Calculated properties

Calculations on SnPb3 (P-4m2) with SG4 yield a calculated energy band gap of 0.00 eV. Calculations on Cu6InSn (P-6m2) with r²SCAN+SOC yield a calculated energy band gap of 0.00 eV. With BEEF-vdW, we obtain for TaCoRh (C2/m) a calculated energy band gap of 0.00 eV. With HSE12s, we obtain for Al4NPAs2 (P-42m) a calculated energy band gap of 0.56 eV. Calculations on Nb2InB2 (Cmmm) with PBEsol yield a calculated energy band gap of 0.00 eV. With r2SCAN, we obtain for Ca2RhSi (Amm2) a calculated energy band gap of 0.00 eV. With LDA, we obtain for Zr3Co6Al2In (Immm) a calculated energy band gap of 0.00 eV. With r2SCAN, we obtain for cesium hexafluoroaurate(V) (R-3m) a calculated energy band gap of 2.91 eV. With HSE06+D3(BJ), we obtain for Rh3P3I5Cl (P31m) a calculated energy band gap of 0.56 eV. With HSE06, we obtain for SrAg2S2 (I41/amd) (+2% [110] uniaxial strain) a calculated energy band gap of 3.00 eV. Calculations on Ga4Se3S5 (P1) (+2.4% biaxial strain in the (001) plane) with optB86b-vdW yield a calculated energy band gap of 0.83 eV. Calculations on BaSrAsI (R3m) with LDA yield a calculated energy band gap of 1.09 eV. With HSE06+D3(BJ), we obtain for ZrSe2I2 (C2/m) ((001) plane strained biaxially by +1%) a calculated energy band gap of 1.75 eV. With WC, we obtain for SrZrSeO6 (P312) a calculated energy band gap of 1.95 eV. Calculations on LuMgPO (R-3m) with HSE12 yield a calculated energy band gap of 2.94 eV. With HSE06, we obtain for LaMo2Sn2C (P4/mmm) a calculated energy band gap of 0.00 eV.